DFT results

crystal, symmetry, case, functional, "relative contribution of four-phonon processes to the scattering of heat-carrying modes at 250 K, from the Boltzmann transport equation with a machine-learned potential [%]", "phonon mean free path at which the normalized cumulative κ_L reaches 0.5 (BTE with an MLFF, T = 250 K) [nm]"
TlBaI₃, "Pnma, no. 62", temperature: 250, "Boltzmann equation in PET-MAD, on a structure that the potential relaxed and DFT didn't", 10, 5.1